DFT results

Crystal, System, Functional, r_In–C (bond cleaved in the reaction) [Å], In-C Mayer bond order (bond broken by the reaction), r_Al–N (bond cleaved in the reaction) [Å], Al-N Mayer bond order (bond broken by the reaction), r_In–N (bond formed during the reaction) [Å], MBO of the In–N bond that forms in the reaction
product complex of the gas-phase ligand exchange In(CH3)3 + Al(N(CH3)2)3 → In(N(CH3)2)(CH3)2 + Al(N(CH3)2)2(CH3), in the singlet electronic state, ωB97X-D3(BJ), 4.58, 0.00, 1.95, 0.71, 2.23, 0.37